Computed values

Tetrakis(dimethylamido)molybdenum adsorbed on a full inhibitor layer of acetic acid (bound by AcOH + OH* → C2H3O2* + H2O; 3.4 per nm²) on amorphous SiO2 with 4.1 OH per nm² (1.45 nm² cell, gas at 10 Pa) was studied in transition-state theory on r2SCAN+rVV10 (remark: not checked against measurements; one patch of a glass that a learned potential made; the slab has a lower form; with estimated vibrations), where its log10 θ_eq of the intact molecule at 250 °C, neglecting reactions equals -11.6. Within HSE06 on r2SCAN geometries, an O atom (bonded to 2 In and 1 Ga; 2.95 Å from the defect) at interstitial H (charge -1; as a hydroxyl; nearest metals Ga at 2.4 Å, Zn at 2.7 Å, In at 2.7 Å, Ga at 2.9 Å and Ga at 3.0 Å) in a-InGaZnO4 (remark: such values missed their lab check; a learned potential made the glass; metals trap two of the electrons, and in HSE06 such forms are almost never as stable as charge +1; includes a lasting rearrangement of the glass) is found to have an oxygen-17 quadrupolar coupling C_Q of 5.10 MHz. Mo(111) with adsorbed AlCl was studied in detailed balance with unit sticking on optB88-vdW//rev-vdW-DF2 (remark: the same calculation in rev-vdW-DF2 missed its lab check on binding energies; some starts fell apart, so it may be short-lived), where its log10 of the desorption rate constant in s⁻¹ at 200 °C equals -19.4, its log10 of the desorption rate constant in s⁻¹ at 300 °C equals -13.2 and its log10 of the desorption rate constant in s⁻¹ at 400 °C equals -8.9. Within optB88-vdW//r2SCAN+rVV10, the reaction Mo(NtBu)2(NMe2)2 → Mo(NtBu)2(NMe2)* + NMe2* (Mo(NtBu)2(NMe2)2 = bis(tert-butylimido)bis(dimethylamido)molybdenum) at a full inhibitor layer of butanal (bound by butanal → C4H7O* + ½ H2; 5.6 per nm²) on clean TiN(100) (in-plane cell area 1.78 nm²) (remark: not checked against measurements; from a constrained structure, not a true saddle; its electronic state is in doubt; the inhibitors move aside, over an unknown barrier) is found to have an energy barrier with respect to the adsorbed state of 4.65 eV.